According to PBEsol, Ti diffusion along the (10$\bar{1}$3)[1$\bar{2}$10] symmetric tilt grain boundary in hcp Ru (remark: the same calculation in r2SCAN missed its lab check) has an energy penalty for substitutional occupancy by Ti relative to its most stable state there of 0.00 eV and an E(Ti_Ru + V_Ru pair) − E(most stable Ti state there) of 2.00 eV.